Calculated properties

[DFT (PBEsol)] AlGaScN3 (space group #44), P = 2.5 GPa: V/N = 10 Å3/atom